Computed values

We ran r2SCAN on C on O's site with added H near the interface of amorphous SiO2 on amorphous InGaZnO4 (2.5 Å into the amorphous InGaZnO4 from interface 2) (remark: one site in one model; includes a wider rearrangement of the stack; an unsure charge correction; the passivant doesn't stay bonded at the defect; not checked against measurements) and found that its binding energy (positive if bound) relative to interstitial H 6.0 Å into the amorphous InGaZnO₄, Fermi level at the VBM of amorphous InGaZnO₄ is 0.54 eV and its E_b (positive if bound) vs. interstitial H 6.0 Å into amorphous InGaZnO₄, E_F at mid-gap of amorphous InGaZnO₄ is 0.54 eV.